First-principles data

Task: estimate the r2SCAN+rVV10 with HSE06 band edges result for hexagonal gallium nitride (10-10) grown on hexagonal aluminum nitride (10-10).
Answer: valence band offset ΔEv (positive if lower in AlN) 0.785 eV and conduction band offset ΔEc (positive if lower in AlN) -1.66 eV
Experiment gives the interface of AlN with GaN a conduction band offset of 1.8 eV (in size, approximate value). Experiment gives the interface of AlN with GaN (wurtzite) a valence band offset of 0.7 eV (in size, 300 K).

Task: estimate the r2SCAN+rVV10 with HSE06 band edges result for cubic lead selenide (100) grown on chalcopyrite copper aluminum ditelluride (110), coincidence cell 3.
Answer: valence band offset ΔEv (positive if lower in CuAlTe2) -0.0916 eV and conduction band offset ΔEc (positive if lower in CuAlTe2) -1.89 eV

Task: estimate the r2SCAN+rVV10 with HSE06 band edges result for P42/mnm SnO2(100) on P213 RuSi(110).
Answer: valence band offset ΔEv (positive if lower in RuSi) -2.82 eV and conduction band offset ΔEc (positive if lower in RuSi) -0.667 eV

Q: What does r2SCAN+rVV10 with HSE06 band edges give for cubic lithium iodide (110) grown on tetragonal copper aluminum diselenide (101)?
A: The valence band offset ΔEv (positive if lower in CuAlSe2) is -1.45 eV and the conduction band offset ΔEc (positive if lower in CuAlSe2) is 1.20 eV.

Task: estimate the r2SCAN+rVV10 with HSE06 band edges result for cubic copper niobium selenide (110) grown on tetragonal CdZnTe2(100) [zincblende (110)].
Answer: valence band offset ΔEv (positive if lower in CdZnTe2) -0.339 eV and conduction band offset ΔEc (positive if lower in CdZnTe2) 0.280 eV

Task: estimate the r2SCAN+rVV10 with HSE06 band edges result for P63mc BeO(0001)A on Pnma NdGaO3(110) (remark: 4f levels left out).
Answer: valence band offset ΔEv (positive if lower in NdGaO3) -3.56 eV and conduction band offset ΔEc (positive if lower in NdGaO3) 0.364 eV

Q: What does r2SCAN+rVV10 with HSE06 band edges give for cubic potassium zinc fluoride (100) grown on tetragonal Ba2ZrO4(001)?
A: The valence band offset ΔEv (positive if lower in Ba2ZrO4) is -2.07 eV and the conduction band offset ΔEc (positive if lower in Ba2ZrO4) is -0.303 eV.

Task: estimate the r2SCAN+rVV10 with HSE06 band edges result for Pnma YAlO3(100) on Pca21 ZrO2(110).
Answer: valence band offset ΔEv (positive if lower in ZrO2) 0.458 eV and conduction band offset ΔEc (positive if lower in ZrO2) 2.31 eV

Task: estimate the r2SCAN+rVV10 with HSE06 band edges result for trigonal SrMg2Sb2(0001) grown on orthorhombic SrSi6N8(010).
Answer: valence band offset ΔEv (positive if lower in SrSi6N8) 1.42 eV and conduction band offset ΔEc (positive if lower in SrSi6N8) -1.73 eV

Q: What does r2SCAN+rVV10 with HSE06 band edges give for rhombohedral barium hexafluorogermanate (11-20) grown on cubic aluminum arsenide (110)?
A: The valence band offset ΔEv (positive if lower in AlAs) is -5.93 eV and the conduction band offset ΔEc (positive if lower in AlAs) is 0.641 eV.

Task: estimate the r2SCAN+rVV10 with HSE06 band edges result for cubic lead sulfide (100) grown on tetragonal barium orthostannate (001).
Answer: valence band offset ΔEv (positive if lower in Ba2SnO4) 2.55 eV and conduction band offset ΔEc (positive if lower in Ba2SnO4) -1.43 eV

Q: What does r2SCAN+rVV10 with HSE06 band edges give for trigonal magnesium bromide (0001) grown on hexagonal molybdenum disulfide (0001)?
A: The valence band offset ΔEv (positive if lower in MoS2) is -2.10 eV and the conduction band offset ΔEc (positive if lower in MoS2) is 1.91 eV.